Calculated properties

Formula  Symmetry  System  measured  Method  Theoretical bandgap energy [eV]
AgCu$_{2}$Sn  Pm  uniaxial strain ∥ [001]: +2.4%  -  DFT-PBE  0.00
LaAgZn  P$\bar{6}$m2  at the lattice parameters of LaAgCu  -  DFT-r2SCAN  0.00
zinc(II) sulfide  P6$_{3}$/mmc  -  ZnS (zinc blende, F-43m): band gap 3.68 eV (direct, bulk)  PBE+D3(BJ)  0.40
hexagonal lanthanum(III) oxide  P$\bar{3}$m1  under biaxial strain of -0.8% in the (0001) plane  unstrained La2O3 (P-3m1): band gap 6.0 eV (approximate)  DFT-HSE06  5.34